Within r²SCAN+rVV10, BaSr$_{3}$Bi$_{2}$O [I4mm] is found to have an elastic constant (C11) of 81.4 GPa, an elastic constant (C12) of 24.5 GPa, an elastic constant (C13) of 20.9 GPa, an elastic constant (C33) of 56.0 GPa, an elastic constant (C44) of 21.1 GPa and an elastic constant (C66) of 38.2 GPa. Within DFT (r2SCAN), In$_{5}$Ga$_{2}$Sn$_{2}$ [C2/m] is found to have a colour CIELAB (L*) of 92, a colour CIELAB (a*) of 0.00, a colour CIELAB (b*) of 0.00 and a colour CIELAB (C*) of 0.00. Within r²SCAN+rVV10, In2Nb3S6 [R32] is found to have a colour CIELAB (L*) of 67, a colour CIELAB (a*) of 0.00, a colour CIELAB (b*) of -7 and a colour CIELAB (C*) of 7. Within DFT (r2SCAN), double perovskite LiLa$_{2}$RuO$_{6}$ is found to have a bulk modulus of 105 GPa. Within r²SCAN+U shifted to the HSE06 gap, CaMg$_{14}$CoO$_{16}$ [Pmmm] is found to have a refractive index at 589 nm (along a) of 1.75, a refractive index at 589 nm (along b) of 1.74 and a refractive index at 589 nm (along c) of 1.73. Si(NH2)2F2 [C2/m] was studied in r²SCAN+rVV10 shifted to the HSE06 gap, where its refractive index at long wavelengths equals 1.57, its electronic permittivity equals 2.46, its refractive index at 589 nm equals 1.58, its birefringence at long wavelengths equals 0.019, its birefringence at 589 nm equals 0.021 and its Abbe number equals 94. Ba$_{6}$Se$_{3}$SBr$_{2}$ [C2/m] was studied in r²SCAN+rVV10, where its plasma frequency equals 3.23 eV, its rms Fermi velocity equals 6.67 ×10⁵ m/s, its resistivity times mean free path equals 32.3 ×10⁻¹⁶ Ω m², its lowest plasma frequency equals 2.97 eV, its highest plasma frequency equals 3.41 eV and its resistivity times mean free path along best axis equals 29.7 ×10⁻¹⁶ Ω m². Sc$_{2}$ZnAl$_{3}$ [P6$_{3}$/mmc] was studied in DFT (r2SCAN), where its interband ε2 (3 eV) equals 15 and its interband ε2 (5 eV) equals 10. Ba4Au2Bi5 [P2/m] was studied in r²SCAN+rVV10, where its plasma frequency equals 2.74 eV, its rms Fermi velocity equals 5.46 ×10⁵ m/s, its resistivity times mean free path equals 39.6 ×10⁻¹⁶ Ω m², its lowest plasma frequency equals 2.00 eV, its highest plasma frequency equals 3.71 eV and its resistivity times mean free path along best axis equals 25.2 ×10⁻¹⁶ Ω m². Y$_{3}$Ir$_{2}$Ge$_{2}$ [Pbcm] was studied in DFT (r2SCAN), where its states at the Fermi level equals 0.49 per eV per atom. Ir$_{2}$Te$_{2}$BrCl [Pmm2] was studied in r²SCAN+rVV10, where its states at the Fermi level per eV per atom of its element (Ir 5d) equals 0.058, its states at the Fermi level per eV per atom of its element (Te 5s) equals 0.005, its states at the Fermi level per eV per atom of its element (Te 5p) equals 0.051, its states at the Fermi level per eV per atom of its element (Br 4p) equals 0.039 and its states at the Fermi level per eV per atom of its element (Cl 3p) equals 0.014. MnIn2Zr2Se6 [C2/m] was studied in r²SCAN+rVV10, where its net moment equals 0.00 μB/atom.